DFT results

Compound, System, Method, Remark, Result
H interstitial in 3:1:2 (In:Ga:Zn) amorphous In-Ga-Zn oxide, sample-averaged value, DD-PBE0 + transition-state theory with r²SCAN prefactors, "a learned potential made the glass; the activation energy is too high, to judge by measurements", "log10 of the defect's diffusivity in cm²/s (charge +1, at 100 °C) -17.6"
hydrogen interstitial (H_i) in amorphous In-Ga oxide with In:Ga = 1:2, "N = 180 atoms, sample 7", r²SCAN + transition-state theory, "a learned potential made the glass; the activation energy is too high, to judge by measurements", "log10 of the defect's diffusivity in cm²/s (charge +1, at 100 °C) -19.7; log10 of the defect's diffusivity in cm²/s (charge +1, at 200 °C) -16.0; log10 of the defect's diffusivity in cm²/s (charge +1, at 300 °C) -13.5; log10 of the defect's diffusivity in cm²/s (charge +1, at 400 °C) -11.8"
H interstitial in 1:2:1 (In:Ga:Zn) amorphous In-Ga-Zn oxide, sample-averaged value, r²SCAN + transition-state theory, "a learned potential made the glass; the activation energy is too high, to judge by measurements", "log10 of the defect's diffusivity in cm²/s (at 100 °C, Fermi level at the conduction band minimum, with trapping at charge -1) -18.0; log10 of the defect's diffusivity in cm²/s (at 200 °C, Fermi level at the conduction band minimum, with trapping at charge -1) -14.5; log10 of the defect's diffusivity in cm²/s (at 300 °C, Fermi level at the conduction band minimum, with trapping at charge -1) -12.2; log10 of the defect's diffusivity in cm²/s (at 400 °C, Fermi level at the conduction band minimum, with trapping at charge -1) -10.7"
H interstitial in 1:1:1 (In:Sn:Zn) amorphous In-Sn-Zn oxide, sample-averaged value, HSE06 + transition-state theory with r²SCAN prefactors, "a learned potential made the glass; the activation energy is too high, to judge by measurements on In-Ga-Zn oxides", "log10 of the defect's diffusivity in cm²/s (at 100 °C, Fermi level at the conduction band minimum, with trapping at charge -1) -19.3; log10 of the defect's diffusivity in cm²/s (at 200 °C, Fermi level at the conduction band minimum, with trapping at charge -1) -15.6; log10 of the defect's diffusivity in cm²/s (at 300 °C, Fermi level at the conduction band minimum, with trapping at charge -1) -13.2; log10 of the defect's diffusivity in cm²/s (at 400 °C, Fermi level at the conduction band minimum, with trapping at charge -1) -11.5"
interstitial H in amorphous In-Ga oxide (In:Ga = 2:1), 180-atom sample no. 3, HISS + transition-state theory with r²SCAN prefactors, "a learned potential made the glass; the activation energy is too high, to judge by measurements", "log10 of the defect's diffusivity in cm²/s (charge +1, at 100 °C) -21.4; log10 of the defect's diffusivity in cm²/s (charge +1, at 200 °C) -17.0"
hydrogen interstitial (H_i) in amorphous In-Zn oxide with In:Zn = 2:1, "N = 168 atoms, sample 4", DD-PBE0 + transition-state theory with r²SCAN prefactors, "a learned potential made the glass; the activation energy is too high, to judge by measurements", "log10 of the defect's diffusivity in cm²/s (charge +1, at 100 °C) -17.6; log10 of the defect's diffusivity in cm²/s (charge +1, at 200 °C) -14.3; log10 of the defect's diffusivity in cm²/s (charge +1, at 300 °C) -12.2; log10 of the defect's diffusivity in cm²/s (charge +1, at 400 °C) -10.7"
H interstitial in 1:1:4 (In:Ga:Zn) amorphous In-Ga-Zn oxide, sample-averaged value, r²SCAN + transition-state theory, "a learned potential made the glass; the activation energy is too high, to judge by measurements", "log10 of the defect's diffusivity in cm²/s (at 100 °C, Fermi level at the conduction band minimum, with trapping at charge -1) -15.7; log10 of the defect's diffusivity in cm²/s (at 200 °C, Fermi level at the conduction band minimum, with trapping at charge -1) -12.7; log10 of the defect's diffusivity in cm²/s (at 300 °C, Fermi level at the conduction band minimum, with trapping at charge -1) -10.7"
hydrogen interstitial (H_i) in amorphous In-Zn oxide with In:Zn = 1:1, "N = 162 atoms, sample 3", HSE06 + transition-state theory with r²SCAN prefactors, "a learned potential made the glass; the activation energy is too high, to judge by measurements", "log10 of the defect's diffusivity in cm²/s (charge +1, at 100 °C) -15.7"
hydrogen interstitial (H_i) in amorphous In-Sn oxide with In:Sn = 9:1, "N = 153 atoms, sample 2", HSE06 (relaxed in HSE06) + transition-state theory with r²SCAN prefactors, "a learned potential made the glass; the activation energy is too high, to judge by measurements on In-Ga-Zn oxides", "log10 of the defect's diffusivity in cm²/s (charge +1, at 100 °C) -15.9; log10 of the defect's diffusivity in cm²/s (charge +1, at 200 °C) -12.8; log10 of the defect's diffusivity in cm²/s (charge +1, at 300 °C) -10.9; log10 of the defect's diffusivity in cm²/s (charge +1, at 400 °C) -9.5"